Calculated properties

According to r²SCAN+rVV10, a 2D sheet of Sn2Hf2S3Se5 in Cm (1-layer) has an electron affinity (EA) of 5.15 eV.
According to PBEsol, the GaInScN3(11-20) surface in P3m1 (9.5 Å thick layer) has an electron affinity (EA) of 4.47 eV.
According to LDA, the zinc-blende GaAs(1 1 0) surface (4.1 Å thick layer) has an electron affinity (EA) of 3.91 eV. In the lab, it shows an electron affinity of 4.07 eV (single crystal, (110) face, photoelectric threshold minus gap).
According to PBE, the NbYO4(1 0 0) surface in P21 (10.2 Å thick layer) has an electron affinity (EA) of 4.14 eV.
At the SCAN level, the CsI3(0 1 0) surface in Pnma (10.2 Å thick layer) shows an electron affinity (EA) of 3.75 eV.
At the HSE06 level, a slab cut parallel to the (001) plane of InCl (approximately 9 Å thick, with Au on the outermost In sites) shows an electron affinity (EA) of 3.26 eV.
According to HSE06@PBE, the SrH2(1 1 0) surface in Fm-3m (10.4 Å thick layer) has an electron affinity (EA) of 1.48 eV.
At the optB88-vdW level, the scheelite ZrGeO4(0 0 1) surface (8.0 Å thick layer) shows an electron affinity (EA) of 4.05 eV.
At the rev-vdW-DF2 level, the (010) surface of CdAs in Pbca (7.8 Å film) shows an electron affinity (EA) of 4.12 eV.
According to PBE, the TiK2F6(10-10) surface in P-3m1 (10.1 Å thick layer) has an electron affinity (EA) of 2.63 eV.
At the HSE03 level, a 2D sheet of ordered In0.5Ga0.5Se in P-3m1 (1-layer) (remark: doubtful) shows an electron affinity (EA) of 4.13 eV.
At the revTPSS level, a sheet of MoSSe (remark: doubtful) shows an electron affinity (EA) of 3.63 eV.
According to PBE, the (010) surface of In4NPAs2 in Cm (10.3 Å film) has an electron affinity (EA) of 4.51 eV.
According to PBE+D3(BJ), a sheet of GeP in C2/m (2 layers) (remark: doubtful: the k-mesh, or the interpolation on it, may be too coarse) has an electron affinity (EA) of 4.35 eV.
According to HSE06@PBE, a 2D sheet of FeOCl-type ZrNBr (2 layers thick) has an electron affinity (EA) of 3.91 eV.
At the PBE level, the w-BN(11-20) surface in P63mc (6.4 Å thick layer) shows an electron affinity (EA) of 2.86 eV. Measurements on BN (cubic, F-43m) find an electron affinity of -0.3 eV.
According to PBE+D3, the ordered Ga0.5Al0.5N(11-20) surface in P3m1 (7.9 Å thick layer) has an electron affinity (EA) of 3.53 eV.
According to rev-vdW-DF2, the ordered Hf0.5Zr0.5O2(1 0 0) surface in Cmmm (13.8 Å thick layer) has an electron affinity (EA) of 4.01 eV.
At the PBE0@PBE level, the Pb3Se2Te(1 1 0) surface in I4/mmm (9.3 Å thick layer) shows an electron affinity (EA) of 3.28 eV.
According to PBE, the rock-salt MgSe(1 1 0) surface in Fm-3m (3.9 Å thick layer) has an electron affinity (EA) of 3.56 eV.
According to vdW-DF-cx, a 2D sheet of CaH2O2 in P-3m1 (4 layers thick) has an electron affinity (EA) of 0.75 eV.
At the WC level, the Zn2CaP2(11-20) surface in P-3m1 (4.0 Å thick layer) shows an electron affinity (EA) of 2.90 eV.
At the HSEsol level, a 2D sheet of rucklidgeite (Bi2PbTe4) (1-layer) shows an electron affinity (EA) of 4.42 eV.
At the PBEsol level, the ordered InP0.2As0.8(11-20) surface in R3m (4.3 Å thick layer) shows an electron affinity (EA) of 3.62 eV.
According to PBE, the (0001) surface of alpha-Al2O3 in R-3c (4.4 Å film) has an electron affinity (EA) of 2.22 eV. Experiment gives Al2O3 (amorphous) an electron affinity of 3 eV.
At the r²SCAN+D3(BJ) level, a 2D sheet of WCu2P2Cl2 in Fmm2 (2 layers thick) (remark: doubtful) shows an electron affinity (EA) of 3.71 eV.
At the LDA level, a 2D sheet of PtSnSe4 in P2/m (2 layers thick) shows an electron affinity (EA) of 4.87 eV.
According to HSE06, the wurtzite LiCl(10-10) surface (6.8 Å thick layer) has an electron affinity (EA) of 1.47 eV.
According to PBE, the alpha-cristobalite SiO2(0 0 1) surface (8.9 Å thick layer) has an electron affinity (EA) of 4.58 eV. In the lab, SiO2 (amorphous) shows an electron affinity of 0.9 eV (298 K).
At the HSE06@PBE level, the (11-20) surface of MgHgSe2 in P3m1 (8.5 Å film) shows an electron affinity (EA) of 4.01 eV.
According to PBE+D3, a sheet of MgZnSn6O8 (remark: doubtful) has an electron affinity (EA) of 2.51 eV.
According to LDA, the monoclinic AlGaO3(1 0 0) surface (17.7 Å thick layer) has an electron affinity (EA) of 4.42 eV.